Calculations on the etch step (*O)SiF3 + CF2(g) → SiF3-CF2-*O (CF2 inserting into the Si-O back bond; once the site has reacted with 1 HF) on α-quartz SiO$_{2}$(0001) surface with 9.7 F atoms/nm² (simulation box with 1.44 nm² in-plane area) with r2SCAN+rVV10 (remark: this method missed its lab check on barriers) yield a forward barrier from the adsorbed state of 1.09 eV, a barrier height relative to the separated reactants of 0.83 eV, a reverse barrier of 1.48 eV and an overall activation energy (maximum energy increase from any state to any subsequent state) of 1.09 eV. Calculations on the reaction MoO2Br2 → MoO2Br* + Br* (opening one of the surface's Si-Si bonds) on Si(100)-(2×1), with one H on each dimer atom (1.18 nm² cell) with r2SCAN+rVV10 (remark: this method missed its lab check on barriers; a lower path may exist) yield an activation energy E$_{a}$ referenced to the adsorbed state of 1.79 eV and a TS energy relative to separated reactants of 1.33 eV.